Calculated properties

Compound	Symmetry	Case	Method	Remark	Result
triclinic Mg$_5$Zn$_3$Se$_6$Te$_2$	P1, triclinic	ordered, space group P1, 58% unlike pairs	PBEsol	-	theoretical energy band gap 1.65 eV
tetragonal germanium(IV) oxide	-	+1.5% [001] uniaxial strain	rigid-ion Morse (force field)	-	strain energy 2.952 meV/atom; uniaxial stress (tension positive) 6.621 GPa
CdZnTe2	P3m1	-	PET-OMAD-S (machine-learned potential)	-	G$_{Hill}$ 17.28 GPa; aggregate Young's modulus Y (VRH) 45.71 GPa; stiffness matrix element C11 64.65 GPa; stiffness matrix element C12 33.47 GPa; stiffness matrix element C13 26.62 GPa; stiffness matrix element C33 85.18 GPa
rhombohedral IrPt	R$\bar{3}$m, rhombohedral	under biaxial strain of +1.5% in the (10$\bar{1}$0) plane	LDA	-	atomic volume 14.4 Å³ per atom
tetragonal LaIrSi$_3$	I4mm, tetragonal	-2.25% (110) biaxial strain, out-of-plane dimension fixed	r²SCAN	-	lowest zone-center optical phonon frequency (negative if imaginary) 119.1 cm⁻¹
rhombohedral LaCu$_3$S$_3$	R$\bar{3}$, rhombohedral	-	MACE-MPA-0 (machine-learned potential)	-	lowest zone-center optical phonon frequency (negative if imaginary) 66.67 cm⁻¹
orthorhombic FeCoB	Pbcm, orthorhombic	-	PBE	-	unit cell dimension a 5.026 Å; lattice parameter b 5.031 Å; unit cell dimension c 4.204 Å; volumetric mass density 7.846 g/cm^3; average nearest-neighbour interatomic distance 2.132 Å; shortest B–neighbor distance in the first coordination shell 2.102 Å
Nb2Ta3	I4/mmm	-	LAK	-	mean density of states in a window of roughly ±0.2 eV centred on E$_F$ 1.308 states/eV per atom
NiClI	-	atomically thin sheet, isotropic in-plane strain of -1.2%	LDA+U	doubtful	ionization potential (IP) 5.14 eV
tetragonal ZrTiSe$_4$	I$\bar{4}$m2, tetragonal	+1.5% [100] uniaxial strain	PBEsol	-	theoretical energy band gap 0.00 eV
monoclinic Fe$_4$Co$_2$PtNi	C2/m, monoclinic	under biaxial strain of -2% in the (001) plane	PBE	-	maximum distance from Co to its first-shell neighbors 2.628 Å; relative change in the (001) interplanar spacing 1.371 %
monoclinic TiMoS$_4$	Pm, monoclinic	-	PBE+D3(BJ)	-	volumetric mass density 4.346 g/cm^3; average nearest-neighbour interatomic distance 2.398 Å; unit cell dimension a 5.633 Å; lattice parameter b 3.200 Å; unit cell dimension c 6.056 Å; angle β between the conventional lattice vectors a and c 107.8 °
rhombohedral Pb$_4$S$_3$Se	R$\bar{3}$m, rhombohedral	-1.6% [0001] uniaxial strain	PBE	-	unit cell dimension a 4.308 Å; unit cell dimension c 41.32 Å; volumetric mass density 7.532 g/cm^3; average nearest-neighbour interatomic distance 3.015 Å; shortest S–neighbor distance in the first coordination shell 3.004 Å; maximum distance from S to its first-shell neighbors 3.007 Å
trigonal W$_4$MoCAs$_4$	P3m1, trigonal	-	PBEsol	-	theoretical energy band gap 0.00 eV
hexagonal WMoS$_2$Se$_2$	P$\bar{6}$m2, hexagonal	-	PET-OMAD-S+D3(BJ) (machine-learned potential)	-	formation enthalpy -0.85 eV per atom
ScBiMn2O6	R3	+3.6% uniaxial strain along [0001], other dimensions held	PBEsol	-	largest atomic spin magnetic moment 4.064 μ_B; strain energy 7.016 meV/atom; uniaxial stress (tension positive) 5.862 GPa